DFT results

formula; method; remark; result
P63/mmc C(0001) on P-3m1 SnS2(0001); r2SCAN+rVV10 with HSE06 band edges; this method failed a lab check: a barrier's change between two metals on one substrate; "electron injection barrier 0.257 eV; hole injection barrier 2.03 eV"
a-HfSiO₄ with a NiSi₃ metal gate; r2SCAN with HSE06 band edges; "a learned potential made the glass; doubtful"; hole injection barrier 4.47 eV
KErTe₂(101̄1)/indium phosphide (110) interface; r2SCAN+rVV10; -; "W_sep 0.417 J/m^2; shortest film–substrate distance 2.50 Å; interface dipole Δ -1.13 eV"
gallium nitride/a-La₂Sn₂O₇ interface; r2SCAN with hybrid band edges; "a learned potential made the glass; this method failed a lab check: barrier for electrons"; electron barrier height 0.0940 eV
Fm-3m Au(100) on Pnma GeS(100), fit 2; r2SCAN+rVV10; this method failed a lab check: work of separation; W_sep 1.06 J/m^2
zinc indium telluride (100)/strontium disulfide (001) interface; r2SCAN+rVV10; -; "W_sep 1.01 J/m^2; shortest film–substrate distance 2.30 Å; interface dipole Δ -0.194 eV"
Pnnm CuSe2(010) on Pm-3m CuAu3(111); r2SCAN+rVV10; -; "W_sep 1.09 J/m^2; shortest film–substrate distance 2.37 Å; ΔΦ (CuSe₂ relative to CuAu₃) -0.0207 eV"
tellurium dioxide (100) on Ba₄As₂O(001); r2SCAN+rVV10 with HSE06 band edges; -; "Ev(TeO₂) - Ev(Ba₄As₂O) -3.10 eV; Ec(TeO₂) - Ec(Ba₄As₂O) -0.111 eV"
strontium oxide (100) on strontium germanate (111̄); r2SCAN+rVV10 with HSE06 band edges; -; "Ev(SrO) - Ev(SrGeO₃) 1.19 eV; Ec(SrO) - Ec(SrGeO₃) 0.701 eV"
α-cristobalite gallium orthophosphate (011) surface; r2SCAN; -; ionization potential (IP) 8.2 eV
Hg₀.₁₈₇₅Zn₀.₈₁₂₅Se/magnesium sulfide heterojunction on Hg₀.₁₈₇₅Zn₀.₈₁₂₅Se(001); HSE06 + SOC; -; "Ec(MgS) - Ec(Hg₀.₁₈₇₅Zn₀.₈₁₂₅Se) 1.10 eV; Ev(Hg₀.₁₈₇₅Zn₀.₈₁₂₅Se) - Ev(MgS) 1.66 eV; computed Eg(Hg₀.₁₈₇₅Zn₀.₈₁₂₅Se) 1.67 eV; computed Eg(MgS) 4.42 eV"
titanium nitride (100)/La₄O₄Se₃(100) interface; r2SCAN+rVV10; this method failed a lab check: work of separation; W_sep 1.11 J/m^2